1. the reaction N2H4* → NH2NH* + H* on Ru(10-15) precovered with 1.8 (Cp) per nm², 1.69 nm² cell: harmonic transition-state theory on rev-vdW-DF2 (remark: this method missed its lab check on clean surfaces' barriers; any barrier to entering the layer is left out) log10 of the reaction probability per collision from the gas (300 °C, if the layer doesn't block it) 0.0
2. the reaction H2* → 2 H* on Mo(110) precovered with 4.5 N(CH3)2 per nm², 1.12 nm² cell: harmonic transition-state theory on rev-vdW-DF2 (remark: this method missed its lab check on clean surfaces' barriers; the layer rearranges into a higher form than its reference, and a lower one may exist; any barrier to entering the layer is left out; no saddle, as the path falls straight to the products) log10 of the reaction probability per collision from the gas (300 °C, if the layer doesn't block it) -1.1